Simulation summary

Q: What does ωB97X-D3(BJ) give for the gas-phase protolysis RhCl3 + HN(CH3)2 → Rh(N(CH3)2)Cl2 + HCl (remark: a ground state's spin is unsure)?
A: The distance between the newly bonded Rh and N atoms in the first product is 1.86 Å, the Mayer bond order of the new Rh-N bond in the first product is 1.03 and the Hirshfeld partial charge on the Rh atom of the first product is 0.41 e.